| compound | symmetry | system | method | density of states within about 0.2 eV of the Fermi energy [states/eV per atom] | highest spin magnetic moment among all atomic sites [μ_B] |
|---|---|---|---|---|---|
| Co2AlSi (110) surface | Fm-3m, no. 225 | 3.9 Å thick layer | BEEF-vdW | 0.832 | 0.000 |